formula  space group  case  method  result
La2PdZnAs2O2  P-4m2  +1.6% biaxial strain in the (110) plane  DFT (r2SCAN)  lattice strain Δd/d_0 of the (110) planes -1.287 %
Pd3PtAl8  Pm-3m  -  DFT (PBEsol)  average volume per atom 17.0 Å³ per atom